amorphous SiBCN with 8% H (modelled as Si28B24N54C8H10), reaction B-N + HF → B-F + H-N of one molecule with one B-N bond, at one 1.51 Å bond picked as typical, with the attacked B bonded to 2 N and 1 C, and the leaving N to 1 B and 2 Si at angles of 124° and 140° to the bond, in the product; r2SCAN+rVV10 (remark: the glass is a bond-switching model; the attacked bond doesn't fully break); distance of the departing nitrogen atom from the attacked boron atom 1.76 angstrom; distance between the attacked B and the F of the molecule 1.43 angstrom; interatomic distance between the reacting molecule's F and the migrating H 2.46 angstrom; internuclear distance r from the migrating H to the leaving-group N 1.03 angstrom
sp²-bonded a-BN, reaction B-N + HF → B-F + H-N of one molecule with one B-N bond, at one 1.46 Å bond picked as typical, with the attacked B bonded to 3 N, and the leaving N to 3 B at angles of 121° and 129° to the bond, in the product; r2SCAN+rVV10 (remark: the glass is a bond-switching model); distance of the departing nitrogen atom from the attacked boron atom 2.31 angstrom; distance between the attacked B and the F of the molecule 1.35 angstrom; interatomic distance between the reacting molecule's F and the migrating H 2.04 angstrom; internuclear distance r from the migrating H to the leaving-group N 1.01 angstrom